Calculated properties

Calculations on interstitial O in Ti2N [P42/mnm] (under 1 bar each of H2O and H2, if no compound forms) with DFT-r2SCAN (remark: not checked against measurements; beyond the dilute limit, so only a formal value) yield a log10 of the solubility in O atoms per host atom (100 °C) of 24.9, a log10 of the solubility in O atoms per host atom (400 °C) of 12.9 and a log10 of the solubility in O atoms per host atom (800 °C) of 7.4.